Compound & Case & Theory & Remark & Result \\
\hline
bare W(110) & inhibitor layer of chlorotrimethylsilane (bound by SiMe3Cl → SiC3H9* + Cl*), 1.48 nm² cell & RPBE//r2SCAN+rVV10 & r2SCAN+rVV10 missed its lab check on layers' densities and losses; its electronic state is in doubt & reaction energy per molecule for raising the grafting density from 0 to 0.7 nm⁻² -0.53 eV; reaction energy per molecule for raising the grafting density from 0.7 to 1.3 nm⁻² -0.55 eV; reaction energy per molecule for raising the grafting density from 1.3 to 2 nm⁻² 0.05 eV; reaction energy per molecule for raising the grafting density from 2 to 2.7 nm⁻² 2.17 eV \\
unmodified TiN (100) surface & ordered monolayer of the phosphonic acid C4H11O3P (R-PO(OH)2 → RPO3* + H2, R = butyl) & rev-vdW-DF2 & not checked against measurements; a small difference, which magnifies errors & ΔE$_{rxn}$ per additional molecule for a coverage change from 3.20 to 3.74 nm⁻² (exothermic if negative) -0.7 eV; ΔE$_{rxn}$ per additional molecule for a coverage change from 3.74 to 4.48 nm⁻² (exothermic if negative) -2.2 eV \\
bare Ru(0001) slab & inhibitor layer of isopropanol (bound by iPrOH → C3H7O* + ½ H2), surface cell area 1.57 nm² & RPBE//r2SCAN+rVV10 & r2SCAN+rVV10 missed its lab check on layers' densities and losses & reaction energy per molecule for raising the grafting density from 3.8 to 4.4 nm⁻² 1.61 eV \\
hydroxylated α-Al2O3(0001), with 15.3 bridging OH per nm² & ordered monolayer of the aminosilane C10H17NSi (O-H* + R-SiMe2(NMe2) → O-SiMe2R* + HNMe2, R = phenyl) & r2SCAN+rVV10 on rev-vdW-DF2 geometries & not checked against measurements; a small difference, which magnifies errors & ΔE$_{rxn}$ per additional molecule for a coverage change from 2.04 to 2.56 nm⁻² (exothermic if negative) 0.9 eV \\
bare anatase TiO2(101) & ordered monolayer of the thiol C12H23F3S (R-SH → RS* + H*, R = 12,12,12-trifluorododecyl, H* on a surface anion) & r2SCAN+rVV10 on rev-vdW-DF2 geometries & not checked against measurements; a small difference, which magnifies errors; at one density or more, protons moved, so the layer isn't quite the equation's product & ΔE$_{rxn}$ per additional molecule for a coverage change from 2.58 to 3.45 nm⁻² (exothermic if negative) -1.3 eV; ΔE$_{rxn}$ per additional molecule for a coverage change from 3.45 to 3.88 nm⁻² (exothermic if negative) -2.0 eV \\
clean monoclinic HfO$_2$($\bar{1}$11) & ordered monolayer of the phosphonic acid C2H7O3P (R-PO(OH)2 → RPO3H* + H*, R = ethyl, H* on a surface anion) & rev-vdW-DF2 & not checked against measurements; a small difference, which magnifies errors; at one density or more, a proton has passed between the heads, so the equation gives their average form; at one density or more, protons moved, so the layer isn't quite the equation's product & ΔE$_{rxn}$ per additional molecule for a coverage change from 2.29 to 4.58 nm⁻² (exothermic if negative) -2.0 eV \\
amorphous SiO$_2$ after drying, with exposed, strained Si and a free OH coverage of 1.4 per nm² & inhibitor layer of aniline (bound by aniline → C6H6N* + H*, opening a bond of the surface), surface cell area 1.45 nm² & optB88-vdW//r2SCAN+rVV10 & r2SCAN+rVV10 missed its lab check on layers' densities and losses; one more molecule would fit; one patch of a glass that a learned potential made; sensitive to the site; the slab has a lower form & reaction energy per molecule for raising the grafting density from 0.7 to 1.4 nm⁻² -1.74 eV; reaction energy per molecule for raising the grafting density from 1.4 to 2.1 nm⁻² -1.06 eV \\
unmodified copper (111) & ordered monolayer of the phosphonic acid C8H19O3P (R-PO(OH)2 → RPO3* + H2, R = octyl) & r2SCAN+rVV10 on rev-vdW-DF2 geometries & not checked against measurements; a small difference, which magnifies errors; at one density or more, includes a rearrangement of the surface & ΔE$_{rxn}$ per additional molecule for a coverage change from 4.55 to 5.21 nm⁻² (exothermic if negative) -0.5 eV \\
Cu$_2$O(100) with 5.6 bridging OH/nm² (model of native copper oxide) & inhibitor layer of butylphosphonic acid (bound by BuPO3H2 + OH* → PC4H10O3* + H2O), surface cell area 1.43 nm² & optB88-vdW//r2SCAN+rVV10 & r2SCAN+rVV10 missed its lab check on layers' densities and losses & reaction energy per molecule for raising the grafting density from 0 to 0.7 nm⁻² -0.97 eV; reaction energy per molecule for raising the grafting density from 0.7 to 1.4 nm⁻² -1.55 eV; reaction energy per molecule for raising the grafting density from 1.4 to 2.1 nm⁻² -1.13 eV; reaction energy per molecule for raising the grafting density from 2.1 to 2.8 nm⁻² -1.56 eV; reaction energy per molecule for raising the grafting density from 2.8 to 3.5 nm⁻² -1.49 eV; reaction energy per molecule for raising the grafting density from 3.5 to 4.2 nm⁻² -1.48 eV \\
amorphous Ta$_2$O$_5$ film surface with an areal OH density of 4.7/nm² & inhibitor layer of (dimethylamino)trimethylsilane (bound by SiMe3(NMe2) + H* → SiC3H9* + C2H7N), surface cell area 1.27 nm² & r2SCAN+rVV10 & this method missed its lab check on layers' densities and losses; one patch of a glass that a learned potential made; the slab has a lower form & reaction energy per molecule for raising the grafting density from 0 to 0.8 nm⁻² -1.20 eV; reaction energy per molecule for raising the grafting density from 0.8 to 1.6 nm⁻² -1.13 eV; reaction energy per molecule for raising the grafting density from 1.6 to 2.4 nm⁻² -1.11 eV; reaction energy per molecule for raising the grafting density from 2.4 to 3.1 nm⁻² -1.12 eV; reaction energy per molecule for raising the grafting density from 3.1 to 3.9 nm⁻² -0.59 eV; reaction energy per molecule for raising the grafting density from 3.9 to 4.7 nm⁻² 1.77 eV \\
bare monoclinic WO3(001) & ordered monolayer of the thiol C12H23F3S (R-SH → RS* + H*, R = 12,12,12-trifluorododecyl, H* on a surface anion) & optB88-vdW on rev-vdW-DF2 geometries & not checked against measurements; a small difference, which magnifies errors; at one density or more, protons moved, so the layer isn't quite the equation's product & ΔE$_{rxn}$ per additional molecule for a coverage change from 1.84 to 3.69 nm⁻² (exothermic if negative) -2.4 eV \\
unmodified molybdenum (110) & ordered monolayer of the phosphonic acid C8H19O3P (R-PO(OH)2 → RPO3* + H2, R = octyl) & optB88-vdW on rev-vdW-DF2 geometries & not checked against measurements; a small difference, which magnifies errors & ΔE$_{rxn}$ per additional molecule for a coverage change from 3.58 to 4.09 nm⁻² (exothermic if negative) -3.9 eV; ΔE$_{rxn}$ per additional molecule for a coverage change from 4.09 to 4.77 nm⁻² (exothermic if negative) -3.8 eV \\
amorphous MoO3 with 4.1 OH per nm² (a model of molybdenum's native oxide) & inhibitor layer of butanal (bound by butanal → C4H8O*), 1.46 nm² cell & rev-vdW-DF2//r2SCAN+rVV10 & r2SCAN+rVV10 missed its lab check on layers' densities and losses; one patch of a glass that a learned potential made; some protons have moved; this layer may not form & reaction energy per molecule for raising the grafting density from 4.1 to 4.8 nm⁻² -0.46 eV; reaction energy per molecule for raising the grafting density from 4.8 to 5.5 nm⁻² 0.32 eV \\
bare Co(0001) slab & inhibitor layer of butanethiol (bound by BuSH → C4H9S* + ½ H2), surface cell area 1.47 nm² & rev-vdW-DF2//r2SCAN+rVV10 & r2SCAN+rVV10 missed its lab check on layers' densities and losses & reaction energy per molecule for raising the grafting density from 0 to 0.7 nm⁻² -1.96 eV; reaction energy per molecule for raising the grafting density from 0.7 to 1.4 nm⁻² -1.90 eV; reaction energy per molecule for raising the grafting density from 1.4 to 2 nm⁻² -1.92 eV; reaction energy per molecule for raising the grafting density from 2 to 2.7 nm⁻² -1.95 eV; reaction energy per molecule for raising the grafting density from 2.7 to 3.4 nm⁻² -1.65 eV; reaction energy per molecule for raising the grafting density from 3.4 to 4.1 nm⁻² -1.79 eV \\